First-principles data

Formula, Functional, Work of separation [J/m2], Shortest interatomic distance across the interface [Å], Dipole-induced potential shift at the interface [eV]
PbSe (110) on a cubic ZnS (110) substrate, r²SCAN+rVV10, 0.37, 2.50, -0.92
RaF2 (110) on a Ba2BiSbO6 (10-14) substrate, r²SCAN+rVV10, 0.59, 2.69, -1.74